{"formula": "rhodium tantalum oxide (RhTaO4)", "sg": "I41md, #109", "xc": "r²SCAN", "me* in the ab plane [mₑ]": 3.4, "c-axis electron effective mass [mₑ]": 1.4}
{"formula": "thallium manganese iron chloride (TlMnFeCl6)", "sg": "P312, #149", "xc": "r2SCAN+U+rVV10", "me* in the ab plane [mₑ]": 31}
{"formula": "SrRhIrP2", "sg": "P3221", "xc": "r²SCAN", "me* in the ab plane [mₑ]": 1.7, "c-axis electron effective mass [mₑ]": 1.1}
{"formula": "C4H14Cl2N2OV", "sg": "C2/c, #15", "xc": "r2SCAN+rVV10", "c-axis electron effective mass [mₑ]": 8.5}
{"formula": "C3H7KN8O4", "sg": "P-1, #2", "xc": "r2SCAN+rVV10", "electron effective mass at 10° from c* [mₑ]": 12, "me* at 10° from a [mₑ]": 36}
{"formula": "copper palladium chloride (Cu3PdCl8)", "sg": "C2/m, #12", "xc": "r2SCAN+rVV10", "electron mass parallel to the b-axis [mₑ]": 6.8, "c-axis electron effective mass [mₑ]": 32}
{"formula": "Ag6SeSF2", "sg": "P1, #1", "xc": "r²SCAN", "effective mass of electrons at an angle of 9° to [1−11] [mₑ]": 0.29, "effective mass of electrons at an angle of 19° to [11−1] [mₑ]": 0.42, "effective mass of electrons at an angle of 17° to [1−1−1] [mₑ]": 0.77}
{"formula": "MnH2I2", "sg": "C2/m, #12", "xc": "r2SCAN+U+rVV10", "electron mass parallel to the b-axis [mₑ]": 0.77, "electron mass parallel to the a-axis [mₑ]": 0.86, "c-axis electron effective mass [mₑ]": 46}
{"formula": "calcium silver bismuth telluride (CaAgBiTe3)", "sg": "P21/m, #11", "xc": "r2SCAN+rVV10", "electron mass parallel to the b-axis [mₑ]": 0.16, "me* at 2° from a [mₑ]": 0.40, "electron effective mass at 2° from c* [mₑ]": 2.1}
{"formula": "C38H30Ge2O2Pt", "sg": "P-1, #2", "xc": "r2SCAN+rVV10", "me* at 12° from a [mₑ]": 11, "effective mass of electrons at an angle of 16° to [1−10] [mₑ]": 33}
{"formula": "thallium lead neptunium sulfide (Tl2PbNpS4)", "sg": "P2/m, #10", "xc": "r2SCAN+rVV10", "c-axis electron effective mass [mₑ]": 4.3, "electron mass parallel to the b-axis [mₑ]": 4.4}
{"formula": "barium niobium tungsten oxide (Ba2Nb3WO12)", "sg": "R-3m, #166", "xc": "r2SCAN+U", "me* in the ab plane [mₑ]": 1.1, "c-axis electron effective mass [mₑ]": 0.58}
{"formula": "C9H9BN6O3", "sg": "P63/m, #176", "xc": "r2SCAN+rVV10", "me* in the ab plane [mₑ]": 1.4, "c-axis electron effective mass [mₑ]": 3.3}
{"formula": "silver molybdenum fluoride (AgMoF6)", "sg": "P-1, #2", "xc": "r2SCAN+U", "electron effective mass at 5° from the b axis [mₑ]": 5.4, "effective mass of electrons at an angle of 24° to [1−11] [mₑ]": 12, "effective mass of conduction electrons along a direction inclined 10° to the reciprocal lattice vector a* [mₑ]": 26}
{"formula": "lithium uranium bromide (LiUBr6)", "sg": "C2/c, #15", "xc": "r2SCAN+rVV10", "electron mass parallel to the a-axis [mₑ]": 17, "electron mass parallel to the b-axis [mₑ]": 18}
{"formula": "C5H4BrNO", "sg": "Pna21, #33", "xc": "r2SCAN+rVV10", "c-axis electron effective mass [mₑ]": 3.7, "electron mass parallel to the a-axis [mₑ]": 4.1, "electron mass parallel to the b-axis [mₑ]": 41}